Calculated properties

crystal; system; theory; remark; ΔE_seg (reference: same defect in bulk TiSi2, negative = segregation favored) [eV]
interstitial N hopping along the (131) twin boundary in C54-type TiSi2; with a the shortest axis and c the longest; PBEsol; not checked against measurements; -1.10